When the reaction SnF(OH)(g) + e⁻ → Sn(OH)⁺(g) + F⁻(g) + e⁻ is calculated with PBE0-D3(BJ)//ωB97X-D3(BJ) (remark: not checked against measurements), the reaction threshold energy from thermochemistry at 0 K is 8.71 eV.
When Ge-doped wurtzite GaN with Ge on 18.8% of cation sites and charge-compensating vacancies on 6.25% of cation sites (unstressed, disorder represented by a single Ga36Ge9N48 quasirandom cell) is calculated with LDA (remark: not checked against measurements), the piezoelectric coupling coefficient kt^2 is 1.9 %.
When an O atom (bonded to 3 Ga at 1.86 to 1.91 Å) in amorphous ternary oxide containing gallium and zinc in a mole ratio of 5 to 1 (pristine, quenched model 2) is calculated with r2SCAN (remark: such values missed their lab check; a learned potential made the glass), the ¹⁷O QCC (C_Q) is 5.73 MHz and the quadrupole asymmetry parameter η is 0.68.
We ran LAK on r2SCAN geometries on an O atom (bonded to 2 In and 1 Ga; 2.10 Å from the defect) at interstitial H (charge -1; as a hydroxyl; nearest metals Ga at 2.7 Å, In at 2.8 Å, In at 2.8 Å, Zn at 2.9 Å and In at 2.9 Å) in InGaZnO4 in the amorphous phase (remark: such values missed their lab check; a learned potential made the glass; it may ionize in a larger cell; metals trap two of the electrons, and in HSE06 such forms are almost never as stable as charge +1) and found that its ¹⁷O QCC (C_Q) is 4.62 MHz.
When N grain-boundary diffusion in the (10-11)[1-210] symmetric tilt GB of HCP Ru is calculated with PBEsol (remark: the same calculation in r2SCAN missed its lab check), the substitutional N energy relative to the most stable N site there is 1.17 eV and the energy of the N interstitial relative to the lowest-energy N configuration there is 0.00 eV.
We ran r2SCAN+rVV10 on tricarbonyl(1,3-cyclohexadiene)ruthenium adsorbed on amorphous SiO2 with 4.1 F per nm² (associative (non-dissociative) adsorption at 0.69 nm⁻²) (remark: one small patch, and a learned potential made the glass; the surface is metastable, as it has a lower form) and found that its surface deformation energy is 0.02 eV, its adsorbate distortion energy is 0.03 eV, its interaction energy of the deformed adsorbate and surface is -0.81 eV and its nonlocal dispersion contribution to the adsorption energy is -0.58 eV.
When a free-standing (101) slab, 0.37 nm thick, of tetragonal dimolybdenum nitride (Mo2N) (I4_1/amd) (6 atomic layers, Mo termination on both faces, as-cut d12 = 0.94 Å to the mixed Mo/N subsurface layer) is calculated with RPBE on rescaled r2SCAN geometries (remark: this method missed its lab check on elements' work functions), the work function Φ is 3.59 eV.
When the reaction CH2NH* → CHNH* + H* on Si-terminated C54-TiSi2(111) is calculated with rev-vdW-DF2 (remark: not checked against measurements), the reaction energy for separately adsorbed reactants and products is 0.11 eV.
When La on Li's site in ferroelectric LiNbO3 (R3c) is calculated with G0W0 from r2SCAN + r2SCAN relaxation energies (remark: less sure for a partly filled d or f shell; the carriers may be the host's own; a charge may not be stable; the host's gap is unsure; not converged with the cell's size; not checked against measurements), the transition level ε(3+/2+) measured from the VBM is 0.44 eV.
We ran r2SCAN + Boltzmann transport with a constant mean free path on tetragonal intermetallic Zr2Al (I4/mcm) (crystal structure from r2SCAN) (remark: not checked against measurements) and found that its transverse ordinary magnetoresistance Δρ/ρ0 (three-axis mean, B × mean free path = 100 T·nm) is 3.0 %, its transverse ordinary magnetoresistance Δρ/ρ0 (three-axis mean, B × mean free path = 1000 T·nm) is 61 %, its longitudinal orbital magnetoresistance Δρ/ρ at Bℓ = 100 T nm, averaged over three axes is 1.5 % and its longitudinal orbital magnetoresistance Δρ/ρ at Bℓ = 1000 T nm, averaged over three axes is 21 %.
We ran r2SCAN-D4//ωB97X-D3(BJ) on the gas-phase dissociative ionization e⁻ + GeH2(NMe3) → GeH2 + NMe3⁺ + 2 e⁻ (remark: not checked against measurements) and found that its reaction threshold energy from thermochemistry at 0 K is 8.75 eV.
We ran a collision-limit estimate on ωB97M(2)//PBE0-D3(BJ) on the gas-phase reaction Hf(NMe2)(OMe)3 → Hf(NMe2)(OMe)2 + OMe (remark: not checked against measurements) and found that its upper bound on log10(k∞/s⁻¹) at 200 °C is -35.1, its upper bound on log10(k∞/s⁻¹) at 300 °C is -25.6 and its upper bound on log10(k∞/s⁻¹) at 400 °C is -19.0.
When the gas-phase dissociation RuEt → Ru + C2H5 is calculated with ωB97M-V//ωB97X-D3(BJ) (remark: not checked against measurements; a species has a lower, rearranged form; an atom's spin-orbit lowering may be too small), the bond dissociation energy at 0 K is 2.15 eV.
When an extra Ru atom in amorphous sp²-bonded BN (charge state 0, averaged over the lowest-energy site in each cell) is calculated with r2SCAN (remark: the glass is a bond-switching model), the QB(Ru) is 0.49 e and the total magnetization is 1.3 μ_B.
We ran r2SCAN+rVV10 on an unsupported 3-cation-layer Hf0.5Zr0.5O2 (101) slab cleaved from the tetragonal P42/nmc phase (orientation given in the axes of a 3.6 × 3.6 × 5.2 Å cell, Hf planes alternating with Zr planes, both faces clean) (remark: not checked against measurements; it may have no barrier to the lower form; only metastable) and found that its distance between cation planes 1 and 2, counting from the side with the higher vacuum potential is 2.890 angstrom and its distance between cation planes 2 and 3, counting from the side with the higher vacuum potential is 2.886 angstrom.
We ran CCSD(T)//ωB97X-D3(BJ) on gas-phase negative ion formation via e⁻ + ZrFCl → ZrCl + F⁻ (remark: not checked against measurements; a ground state's spin is unsure) and found that its reaction threshold energy from thermochemistry at 0 K is 3.61 eV.
We ran LAK + Boltzmann transport with a constant relaxation time on rhombohedral intermetallic La3Pt2 (R-3) (crystal structure from r2SCAN) (remark: the same calculation in r2SCAN missed its lab check on Hall coefficients for a constant mean free path; the mean Hall coefficient's sign depends on the scattering that is assumed) and found that its ordinary Hall coefficient R0 at 295 K in a weak field parallel to a (negative for electron-like carriers) is 0.285 ×10⁻¹⁰ m³/C, its normal Hall coefficient at 295 K in a weak magnetic field parallel to c (negative for n-type conduction) is 5.14 ×10⁻¹⁰ m³/C and its directional mean of the ordinary Hall coefficient for ωcτ ≪ 1 at 295 K (RH < 0 for electrons) is 1.90 ×10⁻¹⁰ m³/C.
When gaseous Ta(NtBu)Br (name: bromo(tert-butylimido)tantalum) is calculated with binary-encounter-Bethe (BEB) theory on Hartree-Fock orbitals with an ωB97M-V threshold (remark: not checked against measurements; Hartree-Fock's electronic state may differ from DFT's; a ground state's spin is unsure; spin-contaminated), the Maxwell-averaged electron ionisation rate coefficient ⟨σv⟩ at Te = 2 eV is 1.3e-15 m³/s, the Maxwell-averaged electron ionisation rate coefficient ⟨σv⟩ at Te = 3 eV is 7.1e-15 m³/s, the Maxwell-averaged electron ionisation rate coefficient ⟨σv⟩ at Te = 5 eV is 3.7e-14 m³/s and the Maxwell-averaged electron ionisation rate coefficient ⟨σv⟩ at Te = 10 eV is 1.7e-13 m³/s.
We ran DD-RSH-CAM on interstitial Fe in diamond-cubic Ge (Fd-3m) (remark: a lower state may be missing; a further charge may be stable; this method missed its lab check) and found that its lowest charge state that is stable is 0.00 e.
When the dissociative ionization channel e⁻ + GeH2(NH3)(g) → GeH2⁺(g, loosely bound fragments) + NH3(g) + 2 e⁻ is calculated with PBE0-D3(BJ)//ωB97X-D3(BJ) (remark: not checked against measurements), the reaction threshold energy from thermochemistry at 0 K is 9.78 eV.
We ran optB88-vdW//r2SCAN+rVV10 on bis(ethylbenzene)molybdenum adsorbed on a full inhibitor layer of acetic acid (bound by AcOH → C2H3O2* + ½ H2; 7.4 per nm²) on clean W(110) (in-plane cell area 1.48 nm²) (remark: not checked against measurements) and found that its ΔE_ads for the molecularly adsorbed state (negative = stable) is -0.93 eV.
We ran r2SCAN+rVV10//rev-vdW-DF2 on atomic H adsorbed on Al-terminated RuAl(100) precovered with 7.4 Al per nm² (1.07 nm² cell) (remark: the same calculation in rev-vdW-DF2 missed its lab check on clean surfaces) and found that its formation energy relative to H2(g) is 0.01 eV and its ΔE_ads relative to the clean surface (positive = weaker adsorption) is 0.11 eV.
When C on N's site next to a vacancy of N in wurtzite AlN (P63mc) (in its lowest form at each charge) is calculated with r2SCAN (remark: not checked against measurements), the V_rel (q = +2, EF = VBM) is 11.8 Å3, the relaxation volume of the defect with charge +2, electron chemical potential at the CBM is 25.3 Å3, the strain derivative of the defect formation energy, dE_f/dε, for biaxial tension in the (001) plane, q = +2, EF at the VBM is -109 meV/%, the strain derivative of the defect formation energy for uniaxial stress along [100] (tensile strain positive), charge state +2, EF at the VBM, minimum over defect orientations is -43 meV/% and the upper limit over orientations of the formation energy vs. tensile strain slope, uniaxial stress along [100], charge +2, Fermi energy at the valence band edge is -31 meV/%.
We ran PBE0-D3(BJ) on the gas-phase reaction PCl2(SMe) → PCl2 + SMe and found that its P-S bond distance to the departing ligand in the reactant complex is 2.079 angstrom, its total WMBO to the leaving ligand is 1.07, its relaxed force constant of the bond that breaks is 226 N/m, its Σq_Bader over the atoms of the leaving ligand, reactant state is -0.26 e and its electronic dissociation energy to unrelaxed fragments is 270 kJ/mol.